* Y-Rh-Pt compound Y₂Rh₃Pt in R-3m, (10-11) face, a half-occupied layer of Rh termination above Y: r2SCAN meta-GGA isotropic part of the surface stress tensor (positive for tension) 2.4 N/m
* HfZr4TiSi4 in P4/m, (100) surface, ending in half a plane of Hf over Si: r2SCAN meta-GGA isotropic part of the surface stress tensor (positive for tension) 1.5 N/m
* half-Heusler MgNiSb (100), a half-occupied layer of Ni termination above MgSb: r2SCAN meta-GGA isotropic part of the surface stress tensor (positive for tension) 0.1 N/m
* Co-V-Ga compound Co₂VGa in Fm-3m, (111) face, a half-occupied layer of Ga termination above Co: r2SCAN meta-GGA isotropic part of the surface stress tensor (positive for tension) 2.0 N/m
* europium niobium oxide EuNbO₃ in Imma, (110) face, a half-occupied layer of Nb termination above O: r2SCAN meta-GGA isotropic part of the surface stress tensor (positive for tension) 1.1 N/m
* indium telluride In₃Te₄ in R-3m, (10-11) face, a half-occupied layer of In termination above Te, Te, In and In: r2SCAN+rVV10 isotropic part of the surface stress tensor (positive for tension) 0.4 N/m
* barium gadolinium cobalt oxide BaGdCo₂O₅ in P4/mmm, (101) face, a half-occupied layer of Ba termination above O: r2SCAN meta-GGA isotropic part of the surface stress tensor (positive for tension) 2.2 N/m
* lutetium copper arsenide LuCuAs₂ in P4/nmm, (102) face, CuAs termination above Lu: r2SCAN meta-GGA isotropic part of the surface stress tensor (positive for tension) 0.2 N/m
* CaRh2Sn2 in P4/nmm, (100) surface, ending in CaRh2Sn2 over CaRh2Sn2: r2SCAN meta-GGA isotropic part of the surface stress tensor (positive for tension) 1.4 N/m
* Y-Al compound Y₅Al in P4/mmm, (101) face, Y termination above Y and YAl: r2SCAN meta-GGA isotropic part of the surface stress tensor (positive for tension) 0.9 N/m
* BaVO₂(SeO₃)F (010) in Pbca, F termination above Ba: r2SCAN meta-GGA isotropic part of the surface stress tensor (positive for tension) -0.2 N/m
* Nb-Mn compound NbMn₂ in P6₃/mmc, (0001) face, a half-occupied layer of Mn termination above Nb: r2SCAN meta-GGA isotropic part of the surface stress tensor (positive for tension) -0.6 N/m
* thallium silver oxide TlAgO₂ in R-3m, (0001) face, a half-occupied layer of Ag termination above O: r2SCAN meta-GGA isotropic part of the surface stress tensor (positive for tension) 0.2 N/m
* Tl₅Te₂Cl (110) in I4/mcm, a half-occupied layer of Tl₄Te₂ termination above 2 Tl: r2SCAN+rVV10 isotropic part of the surface stress tensor (positive for tension) 0.1 N/m
* Ti₄CO (110) in I4₁md, 2 Ti termination above CO: r2SCAN meta-GGA isotropic part of the surface stress tensor (positive for tension) 4.3 N/m
* SrIr2Ge2 in I4/mmm, (001) surface, ending in half a plane of Sr over Ge: r2SCAN meta-GGA isotropic part of the surface stress tensor (positive for tension) 1.1 N/m
* rhombohedral SbI₃ (10-11) in R-3, I termination above I and Sb: r2SCAN+rVV10 isotropic part of the surface stress tensor (positive for tension) 0.0 N/m
* CdInPSe (11-20) in R3m, CdInPSe termination above CdInPSe: r2SCAN+rVV10 isotropic part of the surface stress tensor (positive for tension) 0.5 N/m
* silver gold sulfide AgAuS₄ in P2/c, (010) face, Ag termination above 2 S: r2SCAN meta-GGA isotropic part of the surface stress tensor (positive for tension) -0.4 N/m
* Ni₃Mo₂O₈(TeO₃) in C2/m, (11-1) face, O termination above NiO, O and NiO₂: r2SCAN+U isotropic part of the surface stress tensor (positive for tension) 1.0 N/m
* Er₃CuSiS₇ (10-10) in P6₃, S termination above S and Er: r2SCAN meta-GGA (remark: 4f levels left out) isotropic part of the surface stress tensor (positive for tension) 1.1 N/m
* W-Ru compound WRu₃ in Pmmn, (001) face, 2 Ru termination above WRu: r2SCAN meta-GGA isotropic part of the surface stress tensor (positive for tension) 3.1 N/m
* scandium selenide Sc₂Se₃ in Fddd, (103) face, Sc₂Se₃ termination above Sc₂Se₃: r2SCAN meta-GGA isotropic part of the surface stress tensor (positive for tension) 0.9 N/m
* europium gold arsenide EuAuAs in P6₃/mmc, (0001) face, a half-occupied layer of Eu termination above AuAs: r2SCAN meta-GGA isotropic part of the surface stress tensor (positive for tension) -0.1 N/m
* gallium tin selenide Ga₂SnSe₄ in Cccm, (010) face, a half-occupied layer of Sn termination above Se: r2SCAN+rVV10 isotropic part of the surface stress tensor (positive for tension) 0.0 N/m
* CaBe13 in Fm-3c, (110) surface, ending in half a plane of CaBe over Be: r2SCAN meta-GGA isotropic part of the surface stress tensor (positive for tension) 1.0 N/m
* cobalt boride Co₃B in Pnma, (110) face, CoB termination above 4 Co: r2SCAN meta-GGA isotropic part of the surface stress tensor (positive for tension) 2.8 N/m
* NpP in Fm-3m, (111) surface, ending in half a plane of P over Np: r2SCAN meta-GGA isotropic part of the surface stress tensor (positive for tension) -0.5 N/m
* gadolinium rhodium silicide GdRhSi in Pnma, (001) face, a half-occupied layer of Si termination above a half-occupied layer of Rh, a half-occupied layer of Rh, a half-occupied layer of Si and Gd: r2SCAN meta-GGA isotropic part of the surface stress tensor (positive for tension) 1.0 N/m
* Ca2Zn2Bi3 in C2/m, (10-1) surface, ending in Bi over Zn: r2SCAN+rVV10 isotropic part of the surface stress tensor (positive for tension) 1.2 N/m
* Y2ScN3 in P-3m1, (10-11) surface, ending in half a plane of Sc over N: r2SCAN meta-GGA isotropic part of the surface stress tensor (positive for tension) 0.1 N/m
* hafnium vanadium oxide HfV₂O₆ in C2/m, (010) face, HfV₂O₆ termination above HfV₂O₆: r2SCAN+U isotropic part of the surface stress tensor (positive for tension) 1.3 N/m